First-principles data

At the GGA-PBEsol level, Zr2Sn (P63/mmc) shows a formation enthalpy of -0.56 eV per atom. According to RPA@r2SCAN, BaCaSeTe (R3m, No. 160) has a formation enthalpy of -2.11 eV per atom. According to HSE06, CdZn4S2Se3 (Imm2, No. 44) has a formation enthalpy of -0.87 eV per atom. According to GGA-PBEsol, Ni4CuIn5 (P3m1) has a formation enthalpy of 0.11 eV per atom. At the RPA@r2SCAN level, GaBPAs (R3m, No. 160) shows a formation enthalpy of -0.06 eV per atom. At the r²SCAN level, SmCo3B2 (P6/mmm, No. 191) (remark: doubtful) shows a formation enthalpy of -0.28 eV per atom. At the optB86b-vdW level, Ta3Ru4Zn (R-3m, No. 166) (remark: doubtful: it includes the strain energy of another functional's geometry) shows a formation enthalpy of -0.39 eV per atom. At the LDA level, Hf6GeSi (Pm-3, No. 200) shows a formation enthalpy of -0.31 eV per atom. According to r²SCAN, VTa3B4 (Pmm2) has a formation enthalpy of -0.85 eV per atom. According to r2SCAN+SOC, CuAu3Ag2In4Sn2 (Pmm2, No. 25) (remark: doubtful: it includes the strain energy of another functional's geometry) has a formation enthalpy of -0.12 eV per atom. According to r²SCAN, LaSc3O6 (R-3, No. 148) has a formation enthalpy of -3.70 eV per atom. At the SCAN level, GaAl4As4Sb (Imm2, No. 44) (remark: doubtful: it includes the strain energy of another functional's geometry) shows a formation enthalpy of -0.47 eV per atom. According to TM, VWB2 (Amm2, No. 38) has a formation enthalpy of -0.74 eV per atom. According to LDA, Ti8Ru3Cu5 (P4mm, No. 99) (remark: doubtful: it includes the strain energy of another functional's geometry) has a formation enthalpy of -0.15 eV per atom. At the r²SCAN level, In3GaBSb5 (R3m, No. 160) shows a formation enthalpy of 0.04 eV per atom. At the SevenNet-l3i5 (machine-learned potential) level, LuBiO4 (P2/c) (remark: doubtful) shows a formation enthalpy of -2.03 eV per atom. At the GGA-PBEsol level, Na2GeBr3Cl2I (Cm, No. 8) shows a formation enthalpy of -1.08 eV per atom. At the GGA-PBEsol level, Rb2NbO3F (I4mm, No. 107) shows a formation enthalpy of -2.64 eV per atom. At the PBEsol+D3(BJ) level, Cd4SSe3 (Pmm2, No. 25) (remark: doubtful: it includes the strain energy of another functional's geometry) shows a formation enthalpy of -0.50 eV per atom. At the HSE06 level, Au2CdSiTe4 (I-42m, No. 121) shows a formation enthalpy of -0.20 eV per atom. According to TPSS, WRh4Al3 (I4/mmm) (remark: doubtful: it includes the strain energy of another functional's geometry) has a formation enthalpy of -0.65 eV per atom. According to GGA-PBEsol, ZrMoSi (Pnma) has a formation enthalpy of -0.78 eV per atom. At the vdW-DF2 level, Ta6NiAs2 (P-62m, No. 189) (remark: doubtful: it includes the strain energy of another functional's geometry) shows a formation enthalpy of 0.03 eV per atom. According to r²SCAN, Sr2In2O2S3 (C2/m, No. 12) has a formation enthalpy of -1.85 eV per atom. At the SevenNet-0 (machine-learned potential) level, Zr4C3O (R-3m, No. 166) shows a formation enthalpy of -1.35 eV per atom. According to GGA-PBEsol, Ir2Co7Ni (P3m1) has a formation enthalpy of 0.07 eV per atom. At the r²SCAN level, Ta2MoFe (Fm-3m, No. 225) shows a formation enthalpy of -0.07 eV per atom. According to LDA, Pd2AgSn6 (C2/m, No. 12) (remark: doubtful: it includes the strain energy of another functional's geometry) has a formation enthalpy of -0.21 eV per atom. At the r²SCAN level, Hf3TaAl2C2 (P-6m2, No. 187) shows a formation enthalpy of -0.77 eV per atom. At the LDA level, LiP2VS6 (P2/c, No. 13) (remark: not the ground state; doubtful: it includes the strain energy of another functional's geometry) shows a formation enthalpy of -0.83 eV per atom. At the r2SCAN+D3(BJ) level, AgI4 (C2/m, No. 12) shows a formation enthalpy of -0.32 eV per atom. According to GGA-PBEsol, Ca4SnGeS6 (C2/m, No. 12) has a formation enthalpy of -1.58 eV per atom.